DFT (PBEsol) predicts that Ru3NiSi8 in No. 221 has an average volume per atom of 14.4 Å³/atom.